Simulation summary

formula, space group, system, functional, remark, result, measured
Pt8Ge, #139, "(110) surface, 11.7 Å film", PBEsol, -, work function φ 5.63 eV, -
orthorhombic CuGeO3, Pmma, "Mg substituting for Cu, 25% Mg", LDA+U, not the ground state; doubtful, net magnetic moment of the simulation cell (spin only) 1 μB; max. atomic spin moment m_s 0.732 μB, -
BeHg4Te5, #8, "(010) surface, 8.9 Å film", HSEsol, -, electron affinity χ 3.97 eV, -
Sn2AsTe, #160, -, r2SCAN, -, a 4.124 Å; c lattice constant 23.67 Å, -
Ba2CuO2F, #166, "Ni_{Cu}, 1 in 7", HSE06, -, net magnetic moment of the simulation cell (spin only) 1 μB; max. atomic spin moment m_s 0.963 μB, -
Nb4VIr5, P4/mmm, "(101) surface, 11.2 Å film", r2SCAN+SOC, doubtful: it includes the strain energy of another functional's geometry, surface energy 2.89 J/m^2, -
ScCoCuIn, #216, "neutral Cu_{Sc}, 32-atom cell, from the pure elements", MACE-MPA-0 (machine-learned potential), -, defect formation enthalpy ΔH_f 1.73 eV, -
Fe2Al, #139, -, HISS, -, net magnetic moment μ 1.81 μB per atom, -
Ni3Cu3S8, #166, "neutral Ni_{i}, 28-atom cell, from the pure elements", r2SCAN+rVV10, -, defect formation enthalpy ΔH_f 0.00 eV, -
baryte (BaSO4), -, -, LDA, doubtful: it includes the strain energy of another functional's geometry, formation energy per atom -2.64 eV/atom, "formation enthalpy = -1465 kJ/mol, or -2.531 eV/atom (barite, 298 K)"
Sr2Ag2Ga, #15, "(100) surface, 20.0 Å film", HISS, -, DOS within ~0.2 eV of E_F 0.453 states/eV per atom, -
Li2CaAg2P2, R-3m, "(11-20) surface, 10.6 Å film", r2SCAN, -, surface energy 0.92 J/m^2, -
MgLa2PtO6, #14, "Cu_{Mg}, 1 in 4", PBEsol, -, net magnetic moment of the simulation cell (spin only) 1 μB; max. atomic spin moment m_s 0.531 μB, -
Hf5Zn, #123, "(110) surface, 8.9 Å film", HSE03, -, DOS within ~0.2 eV of E_F 1.069 states/eV per atom, -
ordered Sn0.25Si0.75O2, #115, -, HSE06, -, formation energy per atom -2.52 eV/atom, -
NiCuAl3, #160, -, PBEsol, -, lowest zone-center optical phonon frequency (negative if imaginary) 88.99 cm-1, -